LaSi2 (space group I41/amd), randomly placed Si atoms on La sites, 6.2 per 100 lattice sites, or 19% of the La sites; GGA-PBEsol (remark: many defects may have changed form on relaxing; not fully relaxed); density 4.68 g/cm³; volume change from the perfect crystal with as many sites (uncertain by 0.5 points or more) -2.0 %
Al$_3$Sc (space group Pm-3m, No. 221), random substitution of aluminum by phosphorus, defect-to-lattice-site ratio 12.0:100, corresponding to 16% of the aluminum positions; GGA-PBEsol; density 3.18 g/cm³; volume change from the perfect crystal with as many sites (uncertain by 0.5 points or more) -1.5 %
Co$_2$Si (space group Pnma, No. 62), site-exchange disorder, Bragg–Williams order parameter 0.91, with 1 for perfect order and 0 for complete disorder, initialized ferromagnetically; GGA-PBEsol; density 7.83 g/cm³; volume change from the perfect crystal with as many sites (uncertain by 0.5 points or more) 0.9 %
P21/c monoclinic Hf$_{0.5}$Zr$_{0.5}$O$_2$ with cation-site Ga (3.12%) and anion-site F (1.56%), 0 GPa, Zr$_{16}$Hf$_{15}$GaO$_{63}$F quasirandom supercell, single configuration; r²SCAN+rVV10; density 7.840 g/cm³; effective polar phonon frequency 347 cm-1
Y,Ce-codoped polar orthorhombic (Pca2_1) HfO$_2$ with Y on 6.25% and Ce on 3.12% of the cation sites and compensating vacancies on 1.56% of the O sites, 0 GPa, Hf$_{29}$Y$_2$CeO$_{63}$ quasirandom supercell, single configuration; r²SCAN+rVV10; density 10.017 g/cm³; effective polar phonon frequency 301 cm-1
Cu (space group Fm-3m, No. 225), random substitution of copper by germanium, 2.9 defects per 100 lattice sites; GGA-PBEsol; density 9.28 g/cm³; volume change from the perfect crystal with as many sites (uncertain by 0.5 points or more) 1.3 %
Nb$_3$Al (space group Pm-3n, No. 223), random vacancies on the Al sublattice, defect-to-lattice-site ratio 6.2:100, corresponding to 25% of the aluminum positions; GGA-PBEsol (remark: the lattice partly rebuilt itself on relaxing; not fully relaxed); density 7.43 g/cm³; volume change from the perfect crystal with as many sites (uncertain by 0.5 points or more) -3.0 %
solid Re(C9H18N)O3 (C9H18N has SMILES CC1(C)CCCC(C)(C)[N-]1), molecular crystal, space group Pnma, 4 formula units per primitive cell; rev-vdW-DF2; density 2.264 g/cm³; shortest lattice constant 8.230 Å; middle lattice constant 10.218 Å; longest lattice constant 13.066 Å; lowest optical phonon wavenumber at Γ 14 cm-1
Ru (space group P63/mmc), randomly placed Ti atoms on Ru sites, 3.1 per 100 lattice sites; GGA-PBEsol; density 12.4 g/cm³; volume change from the perfect crystal with as many sites (uncertain by 0.5 points or more) 0.4 %
Rh (space group Fm-3m), randomly placed Cu atoms on Rh sites, 5.8 per 100 lattice sites; GGA-PBEsol; density 12.5 g/cm³; volume change from the perfect crystal with as many sites (uncertain by 0.5 points or more) -0.7 %
RhAl (space group Pm-3m), randomly placed Ti atoms on Al sites, 11.8 per 100 lattice sites, or 24% of the Al sites; GGA-PBEsol; density 8.30 g/cm³; volume change from the perfect crystal with as many sites (uncertain by 0.5 points or more) 2.9 %
NiSi (space group Pnma, No. 62), random substitution of silicon by tin, defect-to-lattice-site ratio 6.2:100, corresponding to 12% of the silicon positions; GGA-PBEsol; density 6.58 g/cm³; volume change from the perfect crystal with as many sites (uncertain by 0.5 points or more) 4.7 %
amorphous Ru$_{72}$Si$_{18}$N$_{10}$ (a-Ru$_{72}$Si$_{18}$N$_{10}$), melt-quench model; GGA-PBEsol (remark: a learned potential made the glass); density 10.2 g/cm³